First-principles data

| crystal | case | theory | remark | result |
|---|---|---|---|---|
| bare Mo(110) | inhibitor layer of CF3C2H4SH (bound by CF3C2H4SH → C3H4SF3* + ½ H2), 1.54 nm² cell | r2SCAN+rVV10 | this method missed its lab check on layers' densities and losses; its electronic state is in doubt | reaction energy per added molecule (from 0 to 0.7 per nm²) -2.84 eV; reaction energy per added molecule (from 0.7 to 1.3 per nm²) -2.91 eV; reaction energy per added molecule (from 1.3 to 2 per nm²) -2.84 eV; reaction energy per added molecule (from 2 to 2.6 per nm²) -2.87 eV; reaction energy per added molecule (from 2.6 to 3.3 per nm²) -2.85 eV; reaction energy per added molecule (from 3.3 to 3.9 per nm²) -2.98 eV |
| polar orthorhombic (Pca21) Hf0.5Zr0.5O2 with Cd on 3.12% of the cation sites and compensating vacancies on 1.56% of the O sites | stress-free, one quasi-random Zr16Hf15CdO63 cell, single domain, axis 1 the long one and 3 along the polarization as counted from fluorite | r2SCAN+rVV10 | not checked against measurements | piezoelectric constant d33 -2.0 pm/V; piezoelectric constant d31 -1.8 pm/V; piezoelectric constant d32 -2.8 pm/V; piezoelectric constant d15 -2.0 pm/V; piezoelectric constant d24 7.5 pm/V; piezoelectric constant d33,f of a clamped film (along c) -3.51 pm/V |
| reaction SiI* + H* → HI* + Si* on Si-terminated hexagonal MoSi2(10-11) | - | r2SCAN+rVV10//rev-vdW-DF2 | not checked against measurements | reaction energy (each species adsorbed separately) 1.48 eV |
| the reaction SiH2* → SiH* + H* on Si-terminated NbSi2(10-12) | - | RPBE//rev-vdW-DF2 | - | activation barrier from the adsorbed reactant 0.08 eV |